DFT-r2SCAN run on fluorine at the coincidence-lattice interface between the (110) face of Mo and the (001) face of TiN, 1 solute per 0.84 nm², 12:10 surface unit cell match, twist angle 26.2°, TiN strain -1.9% and -4.1% (remark: not checked against measurements; an idealized interface, with no sites tried inside the TiN; the fracture surfaces are metastable) finished: surface segregation energy, substitutional solute in bulk Mo to the Mo fracture surface, negative if bound = -5.84 eV
DFT-r2SCAN run on Al at the Σ5 (310)[001] symmetric tilt grain boundary in bcc Mo, one solute atom per 0.78 nm² (remark: not checked against measurements) finished: surface segregation energy from a substitutional site in bulk Mo, solute at its most stable site on either fracture surface (negative if bound) = -1.23 eV
DFT-r2SCAN run on Cl at the coincidence interface of Mo(110) with Si-terminated 3C-SiC(111), one solute atom per 0.84 nm², matched at 6:5 surface cells, rotated by 19.5°, SiC strained by 2.3% and 0.2% (remark: not checked against measurements; an idealized interface, with no sites tried inside the SiC) finished: surface segregation energy, substitutional solute in bulk Mo to the Mo fracture surface, negative if bound = -6.53 eV
DFT-r2SCAN run on Cu at the coincidence interface of Mo(110) with Ru(0001), one solute atom per 1.05 nm², matched at 15:16 surface cells, rotated by 24.7°, Ru strained by 3% and 0.9% (remark: not checked against measurements; an idealized interface, with no sites tried inside the Ru) finished: ΔE_seg at the Ru fracture surface, referenced to the substitutional solute in bulk Mo (< 0 favors segregation) = -0.60 eV
DFT-r2SCAN run on Cl at the Mo(110)/N-terminated wurtzite AlN(000-1) coincidence interface, 1 solute per 0.84 nm², 6:5 surface unit cell match, twist angle 19.5°, AlN strain 1.4% and -0.6% (remark: not checked against measurements; an idealized interface, with no sites tried inside the AlN; includes a transfer of charge that parted faces wouldn't have) finished: ΔE_seg^s, bulk Mo substitutional site → AlN fracture surface (negative if segregation is favored) = -4.53 eV
DFT-r2SCAN run on Mg at the Mo/SiO2 coincidence phase boundary, (110) plane of Mo against the O-terminated (0001) plane of α-quartz SiO2, 1 solute per 1.19 nm², 17:6 surface unit cell match, twist angle 4.7°, SiO2 strain -0.9% and -4.3% (remark: not checked against measurements; an idealized interface, with no sites tried inside the SiO2; the partner has distorted; the conductor would break within itself first; the fracture surfaces are metastable; the bare oxygen-rich face may have a lower form) finished: surface segregation energy, substitutional solute in bulk Mo to the Mo fracture surface, negative if bound = -2.87 eV
DFT-r2SCAN run on Cu impurity at the Mo(110)/bcc-Ta(110) coincidence-site-lattice interface, A = 0.63 nm² per solute, coincidence lattice of 9:8 surface meshes, azimuthal rotation 19.5°, Ta strained by 1.1% and 1.1% (remark: not checked against measurements; an idealized interface, with no sites tried inside the Ta; an atom of the conductor has entered the other material) finished: ΔE_seg at the Ta fracture surface, referenced to the substitutional solute in bulk Mo (< 0 favors segregation) = -2.16 eV
DFT-r2SCAN run on Ag at the Mo(110)/α-Al2O3(0001) coincidence interface with Al-terminated α-Al2O3, 1 solute per 0.77 nm², 11:4 surface unit cell match, twist angle 7.1°, Al2O3 strain 2.4% and -3.9% (remark: not checked against measurements; an idealized interface, with no sites tried inside the Al2O3; the cell's two interfaces act on each other across the thin layer) finished: surface segregation energy, substitutional solute in bulk Mo to the Mo fracture surface, negative if bound = -2.75 eV
DFT-r2SCAN run on Ta at the Mo(110)/TaN(0001) coincidence interface with N-terminated WC-type TaN, 1 solute per 1.05 nm², 15:14 surface unit cell match, twist angle 0.4°, TaN strain 1.4% and -0.7% (remark: not checked against measurements; an idealized interface, with no sites tried inside the TaN; the fracture surfaces are metastable) finished: ΔE_seg^s, bulk Mo substitutional site → TaN fracture surface (negative if segregation is favored) = -1.89 eV
DFT-r2SCAN run on Cu at the Mo(110)/β-Si3N4(0001) coincidence interface, 1 solute per 1.05 nm², 15:2 surface unit cell match, twist angle 19.5°, Si3N4 strain 3.6% and 1.5% (remark: not checked against measurements; an idealized interface, with no sites tried inside the Si3N4; the fracture surfaces are metastable; may not be fully relaxed; includes a transfer of charge that parted faces wouldn't have) finished: ΔE_seg^s, bulk Mo substitutional site → Si3N4 fracture surface (negative if segregation is favored) = -1.61 eV